Calculated properties

formula; space group; theory; result
MgNi5P2; Immm, #71; r²SCAN; "nearest-neighbour bond length d(Ni–P) 2.14 Å; nearest-neighbour bond length d(Mg–P) 2.81 Å"
LiLaPdGe2; I-4m2, #119; r²SCAN; "closest Ge–Ge contact distance 2.49 Å; nearest-neighbour bond length d(Li–Ge) 2.56 Å; nearest-neighbour bond length d(Pd–Ge) 2.56 Å; nearest-neighbour bond length d(La–Ge) 3.27 Å"
NaCdVO4; Cmcm, #63; r²SCAN; "electric field gradient (EFG) Vzz at sodium nuclei -0.153 ×10²¹ V/m²; Na quadrupolar asymmetry parameter ηQ 0.73; absolute value of eQV_zz/h at the sodium nucleus 0.384 MHz; maximum sodium nuclear quadrupole resonance (NQR) frequency 0.208 MHz; electric field gradient (EFG) Vzz at cadmium nuclei -17.1 ×10²¹ V/m²; Cd quadrupolar asymmetry parameter ηQ 0.62"
K3La3SnS8; R-3m, #166; HSE06; calculated bandgap 1.78 eV
ScRu2Bi; Fm-3m; r²SCAN; "solar absorptance αs (opaque) 48 %; light transmittance τv of a 10 nm layer 18 %; mean imaginary dielectric constant ε₂ due to interband transitions at wavelengths of 800 to 2500 nm 18"
Cu9In11Se20; I-4; r2SCAN+rVV10; electron band mass 1.00 m₀
tetradymite-type Bi2Te2Se; R-3m; r2SCAN+rVV10; "average QTAIM atomic volume of Bi 26.1 Å³; average QTAIM atomic volume of Te 41.2 Å³; average QTAIM atomic volume of Se 30.7 Å³"
Fr2AuI7; I4/mmm, #139; r2SCAN+rVV10; cell volume per atom 46.1 Å3/atom
Sr2YPt4Zn3; P-4m2, #115; r²SCAN; cell volume per atom 21.0 Å3/atom
BaSrAgGe3; Fmmm, #69; r²SCAN; "average Ba Bader charge 1.24 e; average Sr Bader charge 1.43 e; average Ag Bader charge -0.52 e; average Ge Bader charge -0.72 e"
L10 CrPt; -; r²SCAN; modulus of the Cr atomic spin moment with SO coupling 3.04 μB
Sc4MgIr2Zn; R-3m, #166; r²SCAN; "Im ε_inter at ħω = 3 eV 12; Im ε_inter at ħω = 5 eV 9.9"